Computed values

compound  space group  system  functional  remark  ΔE_sub [eV]
Hf2TiPd2Ni2Sb4  P1  Cu on the Ni site (Cu_{Ni}) (site 1 of 2), sublattice concentration 1/6  HSE06  -  0.90
Cs2NbClI5  I4mm  Te substituting for Cl, 1 in 4  PET-MAD-S 1.6 (machine-learned potential)  -  1.47
cubic HgTe  F-43m  Ge on the Hg site (Ge_{Hg}), sublattice concentration 1/16  PBEsol  -  0.94
ordered Ga0.5Al0.5P0.125As0.875  R3  Sn on the Al site (Sn_{Al}) (site 2 of 2), sublattice concentration 1/8  r2SCAN+D3(BJ)  -  1.27
infinite-layer LaNiO2  -  Cl on the O site (Cl_{O}), sublattice concentration 1/16  PBEsol  -  3.34
TiCoPtAl  I-4m2  Ta on the Ti site (Ta_{Ti}), sublattice concentration 1/8  r2SCAN+SOC  doubtful: it includes the strain energy of another functional's geometry  1.14
Ba2MgAu  R3m  Zn on the Mg site (Zn_{Mg}), sublattice concentration 1/7  r2SCAN+SOC  -  -0.30
In6GaTe4Se3  Cm  S substituting for Se (site 3 of 3), 1 in 9  r2SCAN  doubtful: it includes the strain energy of another functional's geometry  0.11
Cd5ZnS6  R3  Cl on the S site (Cl_{S}) (site 4 of 4), sublattice concentration 1/12  MACE-MPA-0 (machine-learned potential)  -  -0.01
GaAl3N3P  Cm  Si on the Al site (Si_{Al}) (site 3 of 6), sublattice concentration 1/12  PBEsol  -  1.92
CsLi2BiBr6  R-3  Ti on the Bi site (Ti_{Bi}), sublattice concentration 1/4  r2SCAN+rVV10  -  -2.13
fluorite CaF2  -  Cu on the Ca site (Cu_{Ca}), sublattice concentration 1/8  HSE06  -  7.57
In2GaAl3As6  P3m1  B on the In site (B_{In}) (site 2 of 2), sublattice concentration 1/8  PET-OMat-S+D3(BJ) (machine-learned potential)  -  1.07
ScPdIn2  C2/m  Pb substituting for In (12-fold site), 1 in 16  r2SCAN+rVV10  -  0.29
Ruddlesden-Popper Ba2ZrO4  I4/mmm  Sc substituting for Ba, 1 in 10  HSE06  doubtful: it includes the strain energy of another functional's geometry  1.80
PdAgZn2  P4/mmm  Au on the Pd site (Au_{Pd}), sublattice concentration 1/8  SevenNet-l3i5 (machine-learned potential)  -  0.76